DFT results

Task: estimate the r2SCAN+rVV10 result for a neutral Bi atom on Si's site in clean Si(001)-2×1, strained by −3.0% in its plane (2.22 nm² cell).
Answer: mean length of the Bi atom's bonds to the host (in the sixth atomic layer) 2.59 Å and mean length of the Bi atom's bonds to the host (in the ninth atomic layer) 2.59 Å